transition-state theory on HSE06-D3(BJ)//r²SCAN+rVV10 gives the reaction O-H* + ZrCp(NMe2)3 → O-Zr(C5H5)(NMe2)2* + HNMe2 (ZrCp(NMe2)3 = (cyclopentadienyl)tris(dimethylamido)zirconium) at a full inhibitor layer of butanethiol (bound by BuSH + OH* → C4H9S* + H2O; 3.3 per nm²), less one molecule per cell, on amorphous HfO2 with 6.7 OH/nm² (1.19 nm² cell, gas at 10 Pa) (remark: not checked against measurements; an unconfirmed saddle; one patch of a glass that a learned potential made; with estimated vibrations) an Arrhenius activation energy referenced to the adsorbed state at 250 °C of 0.39 eV, a log10 of the surface reaction rate constant relative to the adsorbed state, k in s⁻¹, T = 250 °C of 6.7, a decadic logarithm of the reverse reaction rate constant, k in s⁻¹, at 250 °C of 6.4 and a log10 of the reaction probability at 250 °C of -3.1.
transition-state theory on optB88-vdW//r²SCAN+rVV10 predicts that the reaction Mo(CO)6 → Mo(CO)5* + CO* at a full inhibitor layer of (dimethylamino)dimethyl(octyl)silane (bound by SiMe2(nOct)(NMe2) → SiC12H28N* + ½ H2; 1.1 per nm²) on bare TiN(100) surface (1.78 nm² cell, gas at 10 Pa) (remark: not checked against measurements; from a constrained structure, not a true saddle; with estimated vibrations) has an Arrhenius activation energy referenced to the adsorbed state at 250 °C of 0.28 eV, a log10 of the surface reaction rate constant relative to the adsorbed state, k in s⁻¹, T = 250 °C of 10.4 and a log10 of the gross forward rate per site in s⁻¹ at 250 °C, not corrected for the reverse reaction of 4.1.